Computed values

* thermal ALD of Ru on Ru(10-11) from Ru(acac)2(CO)2, then B2H6, doses: 10 Pa for 2 s then 100 Pa for 10 s, with 5 s purges, acac: acetylacetonate: a mean-field microkinetic model on r²SCAN+rVV10//rev-vdW-DF2 (worse than guessing on published processes) (remark: this model missed its lab check; the precursor already loosens a ligand as it lands; the model has no sink for the precursor's carbon, so any that stays limits growth; no growth of Ru, with solid B6O favoured; that may be false, as this functional puts deposition too far uphill) net Ru growth per cycle (200 °C) 0.00 atoms/nm²